HSE gives the As_Se defect (site 4 of 6) in MgCd3Zn2Se6 (space group Cm) (1 in 18) (remark: doubtful: it includes the strain energy of another functional's geometry) a ΔE_sub of 2.67 eV.